When ordered TiMo0.5W0.5Ag3Al3 (Fmmm, No. 69) (-1.2% uniaxial strain along [010]) is calculated with EAM (force field), the strain energy is 0.329 meV/atom and the stress along the uniaxial loading direction (positive for tension) is -0.510 GPa.
When monoclinic barium bismuthate (C2/m, No. 12) (+3% uniaxial strain along [001]) is calculated with DFT (PBEsol), the strain energy is 6.868 meV/atom and the stress along the uniaxial loading direction (positive for tension) is 4.559 GPa.
When V4Co5Sb5 (I-4, No. 82) (-1% biaxial strain in the (100) plane) is calculated with PET-OMat-S (machine-learned potential), the strain energy is 2.518 meV/atom and the mean in-plane stress (negative in compression) is -2.396 GPa.
We ran r2SCAN+D3(BJ) on ordered WSe1.25S0.75 (Cm, No. 8) (-1.5% uniaxial strain along [010]) and found that its strain energy is 3.077 meV/atom and its stress along the uniaxial loading direction (positive for tension) is -3.352 GPa.
We ran PET-OMat-S (machine-learned potential) on BaCaGeS4 (P2_1/m, No. 11) (-3% uniaxial strain along [100]) and found that its strain energy is 3.559 meV/atom and its stress along the uniaxial loading direction (positive for tension) is -1.409 GPa.
When Ba2SnTe3 (C2/c) (+0.75% biaxial strain in the (001) plane) is calculated with DFT (PBEsol), the strain energy is 0.742 meV/atom and the mean in-plane stress (negative in compression) is 0.439 GPa.
When MgAg2SnSe4 (I-42m, No. 121) (+1.5% biaxial strain in the (110) plane, other dimensions held) is calculated with DFT (PBEsol), the strain energy is 3.899 meV/atom and the mean in-plane stress (negative in compression) is 1.624 GPa.
When ordered Hg0.375Zn0.625S0.75Se0.25 (P3m1, No. 156) (-0.8% biaxial strain in the (0001) plane) is calculated with DFT (PBEsol), the strain energy is 1.087 meV/atom and the mean in-plane stress (negative in compression) is -0.877 GPa.
We ran optB88-vdW on La2Mo2C3 (C2/m, No. 12) (+1.5% biaxial strain in the (100) plane) and found that its strain energy is 3.936 meV/atom and its mean in-plane stress (negative in compression) is 2.369 GPa.
When Cs2YScSe4 (P-3m1, No. 164) (+3.6% biaxial strain in the (11-20) plane) is calculated with r2SCAN meta-GGA, the strain energy is 19.12 meV/atom and the mean in-plane stress (negative in compression) is 2.695 GPa.
When mawsonite (Cu6Fe2SnS8) (-1.5% biaxial strain in the (001) plane) is calculated with PET-OMat-S (machine-learned potential) (remark: not the ground state), the strain energy is 2.123 meV/atom and the mean in-plane stress (negative in compression) is -1.302 GPa.
We ran PBEsol+D3 on Ge3As2Sb (C2/m, No. 12) (+3% biaxial strain in the (001) plane, other dimensions held) (remark: doubtful: it relaxed to a cell whose proportions differ from the given one's by over 8%) and found that its strain energy is 18.31 meV/atom and its mean in-plane stress (negative in compression) is 3.640 GPa.
When Bi2Ge2O7 (Fd-3m, No. 227) (+1.2% uniaxial strain along [001]) is calculated with PET-OMAD-S+D3(BJ) (machine-learned potential), the strain energy is 1.126 meV/atom and the stress along the uniaxial loading direction (positive for tension) is 2.554 GPa.
We ran MACE-MPA-0 (machine-learned potential) on Ni2CuIn2 (P-3m1, No. 164) (+3% biaxial strain in the (0001) plane) and found that its strain energy is 14.55 meV/atom and its mean in-plane stress (negative in compression) is 4.603 GPa.
When Ta4VW (C2/m, No. 12) (+2.25% shear strain between [010] and [001]) is calculated with PET-OMAD-S (machine-learned potential), the strain energy is 0.812 meV/atom and the shear component of the stress tensor is 0.694 GPa.
We ran r2SCAN meta-GGA on Al3N2As (Cmc21) (+0.75% biaxial strain in the (001) plane) and found that its strain energy is 1.465 meV/atom and its mean in-plane stress (negative in compression) is 2.399 GPa.
We ran PET-OMat-S (machine-learned potential) on Ti4IrNi3 (R-3m) (-0.8% biaxial strain in the (0001) plane) and found that its strain energy is 1.357 meV/atom and its mean in-plane stress (negative in compression) is -1.956 GPa.
We ran PET-MAD-S 1.6 (machine-learned potential) on Ga3PAsSb (P3m1, No. 156) (+1% uniaxial strain along [0001]) and found that its strain energy is 0.811 meV/atom and its stress along the uniaxial loading direction (positive for tension) is 1.138 GPa.
We ran DFT (PBEsol) on TiRuSi (Pnma, No. 62) (-2% uniaxial strain along [010]) and found that its strain energy is 3.004 meV/atom and its stress along the uniaxial loading direction (positive for tension) is -3.237 GPa.
When Cs2InF5 (P4/mmm, No. 123) (-0.75% biaxial strain in the (001) plane) is calculated with SevenNet-0 (machine-learned potential), the strain energy is 0.253 meV/atom and the mean in-plane stress (negative in compression) is -0.219 GPa.
We ran r2SCAN meta-GGA on ordered Cd0.8Hg0.2S0.8Te0.2 (Cm, No. 8) (-1.6% biaxial strain in the (001) plane) and found that its strain energy is 2.811 meV/atom and its mean in-plane stress (negative in compression) is -0.956 GPa.
We ran r2SCAN+D3(BJ) on rhombohedral Bi2Se3 (R-3m) (+3% uniaxial strain along [1-100]) and found that its strain energy is 5.201 meV/atom and its stress along the uniaxial loading direction (positive for tension) is 1.953 GPa.
When hcp Mg (P63/mmc) (+3% biaxial strain in the (0001) plane) is calculated with DFT-LDA (remark: doubtful: the k-mesh, or the interpolation on it, may be too coarse), the strain energy is 9.545 meV/atom and the mean in-plane stress (negative in compression) is 2.380 GPa.
We ran DFT (PBEsol) on LuSe2 (Pmmn) (-1.5% uniaxial strain along [100]) (remark: doubtful: the k-mesh, or the interpolation on it, may be too coarse) and found that its strain energy is 1.488 meV/atom.
When ordered InP0.4As0.6 (I-4m2, No. 119) (+0.8% biaxial strain in the (110) plane) is calculated with DFT (PBEsol), the strain energy is 0.805 meV/atom and the mean in-plane stress (negative in compression) is 0.606 GPa.
We ran PET-MAD-S 1.6+D3(BJ) (machine-learned potential) on monoclinic Y2O3 (C2/m) (+3% biaxial strain in the (010) plane) and found that its strain energy is 18.95 meV/atom and its mean in-plane stress (negative in compression) is 7.430 GPa.
We ran r2SCAN+D4 on α-lithium nitride (+2% biaxial strain in the (0001) plane) and found that its strain energy is 4.245 meV/atom and its mean in-plane stress (negative in compression) is 2.995 GPa.
We ran DFT (PBEsol) on vanadium digermanide (P6_222, No. 180) (+2% biaxial strain in the (0001) plane) and found that its strain energy is 10.74 meV/atom and its mean in-plane stress (negative in compression) is 5.838 GPa.
We ran PET-OMat-S (machine-learned potential) on Ni3PdPt4Pb4 (I4mm, No. 107) (+3% biaxial strain in the (100) plane, other dimensions held) and found that its strain energy is 19.68 meV/atom and its mean in-plane stress (negative in compression) is 5.176 GPa.
We ran MS-B86bl on orthorhombic tridymite (SiO2) (C2221) (-2% uniaxial strain along [100]) and found that its strain energy is 1.633 meV/atom and its stress along the uniaxial loading direction (positive for tension) is -1.102 GPa.
When UCuP2 (I4/mmm, No. 139) (+3% biaxial strain in the (001) plane) is calculated with HSE06 hybrid DFT (remark: doubtful), the strain energy is 17.23 meV/atom and the mean in-plane stress (negative in compression) is 5.220 GPa.
We ran MACE-MPA-0 (machine-learned potential) on D022 vanadium trialuminide (+2% biaxial strain in the (110) plane, other dimensions held) and found that its strain energy is 11.33 meV/atom and its mean in-plane stress (negative in compression) is 6.104 GPa.